Computed values

1. HfRhCuSn (F4̄3m, cubic): DFT (r2SCAN) bulk modulus B_0 168 GPa